r²SCAN predicts that BaINSr (P-6m2) has an electron band mass of 0.68 m0.

r2SCAN+D3(BJ)-ATM gives Ag3Cl6Sc (R-3) (remark: doubtful) an electron band mass of 2.03 m0.

LDA gives CsNa2S2SbSe2 (Fmm2) (remark: doubtful) an electron band mass of 0.37 m0.

r2SCAN+D3(BJ) predicts that GaB3N4 (P-43m) has an electron band mass of 0.50 m0.